Crystal	Space group	Functional	Remark	Result
monoclinic Ga2MgCa2	C2/m, no. 12	r²SCAN	-	Bader volume averaged over Ca sites 16.4 Å^3; Bader volume averaged over Mg sites 10.0 Å^3; Bader volume averaged over Ga sites 41.9 Å^3
trigonal CeAgRbF6	P312, no. 149	r²SCAN	-	electric field gradient V_zz at Ce 5.84 ×10²¹ V/m²; η_Q(Ce) 0.00; electric field gradient V_zz at F -2.46 ×10²¹ V/m²; η_Q(F) 0.58
monoclinic ErNa2SbTe4	P2/m, no. 10	HSE	4f levels left out	calculated smallest direct gap 1.69 eV; calculated E_g (with SOC) 1.33 eV; calculated lowest direct energy gap with spin–orbit effects 1.51 eV
monoclinic Zr2Sc	C2/m, no. 12	r²SCAN	-	calculated energy gap 0.00 eV